Simulation summary

NbScSr₂O₆ (space group #225)
functional: vdW-DF2
remark: without LO-TO splitting
highest Γ-point phonon frequency: 801 cm-1

Au₅Mn (space group #189)
functional: DFT (PBEsol)
second-order elastic constant C13: 121.3 GPa
second-order elastic constant C33: 226.1 GPa
second-order elastic constant C44: 31.31 GPa
maximum site-projected spin moment: 4.091 μ_B
Poisson's ratio (Voigt–Reuss–Hill average): 0.397
polycrystalline P-wave velocity: 3.436 km s⁻¹